First-principles data

crystal & symmetry & system & method & remark & result \\
\hline
HfMoN2 & P312, No. 149 & vanadium on the Mo site (site 3 of 3), 1 in 9 & r2SCAN+SOC & - & density of states within about 0.4 eV of the Fermi level 0.333 states/eV per atom \\
InGaNAs & P3m1 & (11-20) surface, 7.5 Å film & SevenNet-0 (machine-learned potential) & - & surface energy 0.34 J/m² \\
SrRhO6At & P312, No. 149 & - & PET-MAD-S 1.6 (machine-learned potential) & - & bulk modulus 92 GPa \\
Rh3Cu7 & C2/m, No. 12 & (110) face, 14.1 Å film & HSEsol & doubtful: it includes the strain energy of another functional's geometry & surface energy 2.02 J/m² \\
MgGeO3 ilmenite & - & point defect W_Ge, 1 in 8 & mBEEF & - & net spin moment of the cell 2 μB; largest spin moment on one atom 1.532 μB \\
UReB4 & Cmmm, No. 65 & point defect Nb_U, 1 in 4 & hybrid DFT (HSE06) & - & substitution energy 1.59 eV \\
NaYTl2Cl6 & R-3, No. 148 & (11-20) face, 7.5 Å film & DFT (r2SCAN) & - & electron affinity 2.65 eV \\
C15 TaCo2 & Fd-3m & V substituting for Co, 1 in 16 & DFT-PBEsol & - & substitution energy -0.21 eV \\
LaMgPd2Hg & F222, No. 22 & - & hybrid DFT (HSE06) & - & density of states within about 0.4 eV of the Fermi level 0.454 states/eV per atom \\
HfLi4Hg & C2/m & - & AM05 & - & volume 17.8 Å³ per atom \\
Sc4CS3 & I4/mmm, No. 139 & - & hybrid DFT (HSE06) & - & elastic constant C33 224.7 GPa; elastic constant C44 67.11 GPa; Poisson's ratio (Hill average) 0.205; longitudinal speed of sound in a polycrystal 7.851 km/s; transverse speed of sound in a polycrystal 4.784 km/s; elastic Debye temperature 618.8 K \\
rock-salt ScSe & Fm-3m, No. 225 & (110) face, 15.3 Å film & r2SCAN+D3(BJ) & - & work function 3.08 eV \\
GaSiO3 & P-31m, No. 162 & (11-20) face, 4.7 Å film & hybrid DFT (HSE06) & doubtful: the cells may differ in a second way, such as a distortion that only some of them made, so their differences needn't come from the stated change & electron affinity 3.06 eV \\
CaAl2O4 & P2_1/m, No. 11 & - & r2SCANh & - & computed widest gap near the Fermi level 6.651 eV; computed gap between filled and empty levels 6.651 eV \\
Tl3AgAl2F10 & Pmm2, No. 25 & - & DD-r2SCANH & - & computed band gap 7.37 eV \\
ZrPt2Se5Te & Cm, No. 8 & sheet, 3 layers & r2SCAN+rVV10 & doubtful & ionization potential 5.07 eV \\
PtBi2 & Pnnm, No. 58 & (001) face, 10.4 Å film & DFT-PBEsol & doubtful & density of states within about 0.2 eV of the Fermi level 0.500 states/eV per atom \\
Ca2ScCu9 & C2/m & - & MACE-MPA-0 (machine-learned potential) & - & formation energy -0.11 eV per atom \\
Li2Pb2S3 & C2/m & - & DFT (r2SCAN) & - & volume 23.0 Å³ per atom \\
Cu3SbSe4 & Pmn21 & neutral Se vacancy (site 2 of 3), 32-atom cell & DFT (r2SCAN) & - & mean outward shift of the defect site's first shell of neighbours 0.341 Å; largest shift of a host atom 0.571 Å \\
Sc5Ga2N7 & C2/m, No. 12 & (100) face, 9.8 Å film & TASK & - & ionization potential 4.85 eV \\
Sr3MgO & Pm-3m, No. 221 & point defect F_O, 1 in 8 & rMGGAC & - & density of states within about 0.4 eV of the Fermi level 0.625 states/eV per atom \\
SnS & P2_12_12_1, No. 19 & (001) face, 13.9 Å film & SevenNet-0 (machine-learned potential) & - & surface energy 0.13 J/m² \\
HgZn2SSe2 & I-4m2, No. 119 & (100) face, 4.0 Å film & DFT (r2SCAN) & - & ionization potential 5.49 eV \\